DFT results

At the PBEsol level, Zn2GeSiSb4 in I-42m shows a volume of 27.6 Å³/atom. At the MACE-MPA-0+D3(BJ) (machine-learned potential) level, Ba2AlO3Br in P4/nmm shows a min. optical phonon freq. at Γ (imag. as negative) of 35.85 cm⁻¹. At the r²SCAN level, ordered Sn0.25Ge0.75 in R-3m (ε_[11-20] = +3%, uniaxial) shows a volume of 26.3 Å³/atom. At the PBEsol level, CuBOSe in Cc shows a volume of 12.7 Å³/atom. According to HSE06, Ag7Sn in Fm-3m (+0.5% biaxial strain in the (111) plane) has a calculated E_g of 0.00 eV. According to optB86b-vdW, GaSb (gallium antimonide) has a volume of 29.3 Å³/atom. According to LDA, Cs2GeS3 in C2/m has a volume of 31.1 Å³/atom. At the LDA level, ScAu2Si2 (scandium gold silicide) in I4/mmm (remark: doubtful: it includes the strain energy of another functional's geometry) shows an E_form of -0.46 eV per atom. According to MACE-MPA-0 (machine-learned potential), Sc3Pt2Al intermetallic in Immm has an E_form of -1.03 eV per atom. According to PBEsol, Sr3CaN2Br2 in R-3m has a calculated direct band gap of 1.188 eV. According to mBEEF, ordered Mg0.75Zn0.25Se in R-3m (external pressure of 2.5 GPa) has a volume of 19.3 Å³/atom. At the HSE06 level, NbPt4 intermetallic in I4/m shows an E_form of -0.64 eV per atom. At the PBEsol level, Cu2GeSTe2 in Imm2 (ε_[001] = +3%, uniaxial) shows a volume of 23.4 Å³/atom. According to PBEsol, NiCu2Ag intermetallic in P2/m has a bulk modulus B_0 of 165 GPa. At the PBEsol level, TiNi5Sb (titanium nickel antimonide) in P4/mmm (remark: without LO-TO splitting) shows a highest phonon wavenumber at q = 0 (without LO–TO splitting) of 296 cm⁻¹. At the LDA level, CsKAgSb (cesium potassium silver antimonide) in Ama2 shows a CBM effective mass of 0.61 m_e. At the PBEsol level, VMn2 intermetallic in I4/mmm shows an E_form of -0.14 eV per atom. According to GAM, Pd4Zn2GaSn intermetallic in P4/mmm has a D(E) averaged from about 0.2 eV below to about 0.2 eV above E_F of 0.373 states/eV per atom. At the MACE-MPA-0 (machine-learned potential) level, PtAg8 intermetallic in I4/mmm shows a volume of 17.6 Å³/atom. According to r²SCAN+D3(BJ)-ATM, c-BP (ε_[110] = +2%, uniaxial) has a min. optical phonon freq. at Γ (imag. as negative) of 799.6 cm⁻¹, a direction-averaged optical dielectric constant of 8.759 and a polarization-averaged long-wavelength refractive index of 2.959. As measured, unstrained BP (F-43m) has a refractive index of 3. As measured, unstrained BP (zinc-blende, F-43m) has an electronic permittivity of 8.2. At the PBEsol level, InGaAl2O6 (indium gallium aluminum oxide) in R-3 shows a min. optical phonon freq. at Γ (imag. as negative) of 119.7 cm⁻¹, a direction-averaged optical dielectric constant of 3.767, an isotropic average of the lattice thermal conductivity tensor at 300 K of 9.194 W m-1 K-1, a κ_L (⊥ c, 300 K) of 10.20 W m-1 K-1, a lattice thermal conductivity parallel to c (300 K) of 7.184 W m-1 K-1 and a directionally averaged lattice thermal conductivity at 300 K without isotope scattering of 9.213 W m-1 K-1. According to AM05, BeGaB in F-43m has a Hill-averaged Poisson ratio of 0.191, a longitudinal wave velocity of the polycrystalline aggregate of 7.815 km/s, a polycrystalline transverse sound velocity of 4.829 km/s and an elastic Debye temperature θ_D of 732.1 K. At the HSE06 level, Ga3PAs2 in Imm2 shows a calculated direct band gap of 1.821 eV. At the PET-OMat-S (machine-learned potential) level, CaZn2P (calcium zinc phosphide) in Cm shows an E_form of -0.42 eV per atom. At the PBEsol level, Ni2AuGa intermetallic in P4/mmm (-1.2% (001) biaxial strain) (remark: without LO-TO splitting) shows a highest phonon wavenumber at q = 0 (without LO–TO splitting) of 246 cm⁻¹. At the PBEsol level, TiNbGaC (titanium niobium gallium carbide) in P63mc shows a D(E) averaged from about 0.2 eV below to about 0.2 eV above E_F of 0.294 states/eV per atom, a G_Hill of 113.4 GPa, a VRH Young's modulus of 279.6 GPa, a second-order elastic constant C11 of 324.0 GPa, a second-order elastic constant C12 of 106.9 GPa and a second-order elastic constant C13 of 106.8 GPa. At the LDA level, NaAgAl2S2Te2 in C2 shows an E_form of -0.77 eV per atom. According to MS2, CdHgSe2 in Cm (+1.5% biaxial strain in the (001) plane, other dimensions held) (remark: doubtful: the gap is so narrow that the bands may be crossed or inverted) has a calculated E_g of 0.03 eV. At the HSE06 level, ZrMn2As2 (zirconium manganese arsenide) in I4/mmm (remark: without LO-TO splitting) shows a highest phonon wavenumber at q = 0 (without LO–TO splitting) of 293 cm⁻¹. At the PBEsol level, Mo2IrZn intermetallic in P4/mmm shows an E_form of 0.03 eV per atom. According to LDA, TiTaC (titanium tantalum carbide) in R3m has a D(E) averaged from about 0.2 eV below to about 0.2 eV above E_F of 0.669 states/eV per atom and a ⟨v_F⟩ of 3.620 10⁵ m/s. According to DSH, Hf2ZrS6 in Cm has a calculated E_g of 1.97 eV.